Computed values

Sc6Te3SeS2 (space group C2/m) by HSE12s -> computed E_gap 0.00 eV
NiAgCu2Al6 (space group P3m1), (11-20)-oriented surface, d_slab = 4.1 Å by GGA-PBEsol -> surface energy γ 1.25 J/m^2